Simulation summary

r2SCAN+D3(BJ)-ATM gives an ultrathin sheet of HfPt2S6 in R-3 (2 layers thick) an electron affinity of 4.76 eV.
DFT-PBEsol gives a (010) slab of Pb3S2Se in C2/c (d_slab = 12.7 Å) an electron affinity of 3.74 eV.
DFT (r2SCAN) gives a (10-11) film of Na2Li2PbSb2 (about 8 Å thick (on the ordered crystal's own axes), with Ag for the outermost Li) an electron affinity of 3.45 eV.
hybrid DFT (HSE06) predicts that a (100) slab of Li2AgAsS4 in I-42m (d_slab = 8.3 Å) has an electron affinity of 4.51 eV.
HSE03 predicts that the (001) surface of RbTiSe2 in C2/c (8.3 Å film) has an electron affinity of 3.58 eV.
DFT (r2SCAN) predicts that a (100) slab of Ag2ZnSiO4 in I-4 (d_slab = 4.9 Å) has an electron affinity of 3.63 eV.
DFT (r2SCAN) predicts that a (110) slab of Tl4ZrTe4 in C2/m (d_slab = 4.0 Å) has an electron affinity of 3.76 eV.
DFT-PBEsol gives the (100) surface of Zn6S5Se in C2 (5.7 Å film) an electron affinity of 3.71 eV.